## gaseous GeMe2(CF3), name: dimethyl(trifluoromethyl)germanium
ωB97M-V//ωB97X-D3(BJ) results
Ge(4p) character of the hole left by vertical ionisation: 62 %
Ge(4s) character of the hole left by vertical ionisation: 12 %
C(2p) character of the hole left by vertical ionisation: 11 %
H(1s) character of the hole left by vertical ionisation: 7 %
RMS radius of the orbital vacated by vertical ionization: 1.7 angstrom

## gaseous Ge(hmds), name: (bis(trimethylsilyl)amido)germanium
ωB97M-V//ωB97X-D3(BJ) results
Ge(4p) character of the hole left by vertical ionisation: 92 %
RMS radius of the orbital vacated by vertical ionization: 1.8 angstrom

## gaseous Ti(GeH3)Cl3, name: trichloro(germyl)titanium
ωB97M-V//ωB97X-D3(BJ) results
Ge(4p) character of the hole left by vertical ionisation: 41 %
Ti(3d) character of the hole left by vertical ionisation: 39 %
H(1s) character of the hole left by vertical ionisation: 9 %
Ti(4s) character of the hole left by vertical ionisation: 5 %
fraction of the vertically ionized orbital outside the occupied free-atom shells: 5 %
RMS radius of the orbital vacated by vertical ionization: 1.7 angstrom

## gaseous GeHF, name: fluorogermylene
ωB97M-V//ωB97X-D3(BJ) results
Ge(4p) character of the hole left by vertical ionisation: 42 %
H(1s) character of the hole left by vertical ionisation: 25 %
Ge(4s) character of the hole left by vertical ionisation: 20 %
F(2p) character of the hole left by vertical ionisation: 10 %
RMS radius of the orbital vacated by vertical ionization: 1.6 angstrom

## gaseous GeH(NH2)2, name: diamidohydridogermanium
ωB97M-V//ωB97X-D3(BJ) results
Ge(4p) character of the hole left by vertical ionisation: 40 %
N(2p) character of the hole left by vertical ionisation: 32 %
Ge(4s) character of the hole left by vertical ionisation: 16 %
H(1s) character of the hole left by vertical ionisation: 9 %
RMS radius of the orbital vacated by vertical ionization: 1.8 angstrom

## gaseous GeH(NMe2), name: (dimethylamido)hydridogermanium
ωB97M-V//ωB97X-D3(BJ) results
Ge(4p) character of the hole left by vertical ionisation: 50 %
Ge(4s) character of the hole left by vertical ionisation: 22 %
H(1s) character of the hole left by vertical ionisation: 19 %
RMS radius of the orbital vacated by vertical ionization: 1.7 angstrom

## gaseous GeHCl2, name: dichlorogermyl radical
ωB97M-V//ωB97X-D3(BJ) results
Ge(4p) character of the hole left by vertical ionisation: 39 %
Cl(3p) character of the hole left by vertical ionisation: 30 %
Ge(4s) character of the hole left by vertical ionisation: 18 %
H(1s) character of the hole left by vertical ionisation: 9 %
fraction of the vertically ionized orbital outside the occupied free-atom shells: 4 %
RMS radius of the orbital vacated by vertical ionization: 1.9 angstrom

## gaseous GeMe(NMe2), name: (dimethylamido)(methyl)germanium
ωB97M-V//ωB97X-D3(BJ) results
Ge(4p) character of the hole left by vertical ionisation: 44 %
Ge(4s) character of the hole left by vertical ionisation: 23 %
C(2p) character of the hole left by vertical ionisation: 22 %
H(1s) character of the hole left by vertical ionisation: 4 %
RMS radius of the orbital vacated by vertical ionization: 1.8 angstrom